rev-vdW-DF2//r2SCAN+rVV10 run on amorphous SiO2 with 4.1 OH per nm², reaction O-H* + SiCl4 → O-SiCl3* + HCl (first ligand exchange), 1.45 nm² cell (remark: r2SCAN+rVV10 missed its lab check on barriers; one patch of a glass that a learned potential made) finished: E_a (relative to the adsorbed state) = 1.14 eV, E_TS relative to separated reactants = 0.58 eV, E_b,rev referenced to the adsorbed products = 1.15 eV, overall activation energy, largest rise from any state to a later one, with desorption included = 1.14 eV